We ran r2SCAN on EuZn2Si2 (I4/mmm) and found that its real part of the relative permittivity at 633 nm is 9.9 and its optical dielectric constant (imaginary part, 633 nm) is 22. When YSc5Ga6 (Immm) is calculated with r2SCAN, the real part of the relative permittivity at 633 nm is -0.58 and the optical dielectric constant (imaginary part, 633 nm) is 27.